Simulation summary

amorphous Al2O3 with 7.2 OH per nm², reaction AlMe3 → AlMe2* + Me* (AlMe3 = trimethylaluminium), 1.11 nm² cell, gas at 10 Pa; transition-state theory on ωB97M-V//r²SCAN+rVV10 (remark: r2SCAN+rVV10 missed its lab check on sticking probabilities; includes a surface proton's move; one patch of a glass that a learned potential made; other bonds change too; the slab has a lower form; with estimated vibrations); base-10 logarithm of the unimolecular rate constant from the adsorbed state in s⁻¹ at 250 °C: 6.2
reaction TaCl5(g) + 9/2 SiH4(g) → TaSi2(s) + 5/2 SiCl2(g) + 9 H2(g); RPBE//rev-vdW-DF2 (remark: this method missed its lab check, putting depositions too far uphill); electronic energy of reaction: 2.18 eV; free energy change of the reaction at 200 °C, 1 bar of each gas: -1.59 eV; free energy change of the reaction at 300 °C, 1 bar of each gas: -2.29 eV; free energy change of the reaction at 400 °C, 1 bar of each gas: -3.02 eV
interstitial F in a stack of amorphous Al2O3 between Ru(0001) electrodes, 2.2 Å from the electrode's outer plane at interface 1, 10.5×10¹³ per cm²; LAK (remark: one site in one model; another form of the defect shifts it differently; only its sign was checked against measurements); electron barrier shift (positive for an increase in effective work function): 0.15 eV
H atom transfer from adsorbed CH2N to the Al-terminated RuAl(100) surface, leaving HCN*; harmonic transition-state theory on optB88-vdW//rev-vdW-DF2 (remark: the same calculation in rev-vdW-DF2 missed its lab check on barriers); log10 of the forward rate constant in s⁻¹ at 200 °C: -4.9; log10 of the forward rate constant in s⁻¹ at 300 °C: -1.8; log10 of the forward rate constant in s⁻¹ at 400 °C: 0.3; log10 k_b (s⁻¹ per site, unit coverages) at 300 °C: 1.0
gaseous YI2, name: yttrium diiodide; binary-encounter-Bethe (BEB) theory on Hartree-Fock orbitals with an ωB97M-V threshold (remark: not checked against measurements; Hartree-Fock's electronic state may differ from DFT's); total ionization cross section at an incident electron energy of 8 eV: 0.442 Å²; total ionization cross section at an incident electron energy of 10 eV: 0.982 Å²; total ionization cross section at an incident electron energy of 12 eV: 2.90 Å²; total ionization cross section at an incident electron energy of 15 eV: 6.31 Å²; total ionization cross section at an incident electron energy of 20 eV: 10.2 Å²; total ionization cross section at an incident electron energy of 30 eV: 14.0 Å²
adsorbed SiH2Cl2 on the Si-terminated (011) surface of MnP-type RhSi (axis convention b < a < c); RPBE//rev-vdW-DF2 (remark: the same calculation in rev-vdW-DF2 missed its lab check; some starts fell apart, so it may be short-lived); energy of adsorption (negative = exothermic): 0.22 eV; ΔE_form with HCl, SiH4 and H2 gases as the energy reference: -1.20 eV
gas-phase dissociation AlMe(nPr) → Al(nPr) + CH3; ωB97M-V//ωB97X-D3(BJ) (remark: not checked against measurements); BDE(0 K): 1.82 eV
GaN in the NaCl (B1) structure containing 4.17% zinc and 4.17% zirconium on the metal sites, fully relaxed, single Ga44Zn2Zr2N48 SQS; r²SCAN+rVV10; effective coordination number (ECN) of N: 5.9; average first-shell bond length of N: 2.115 Å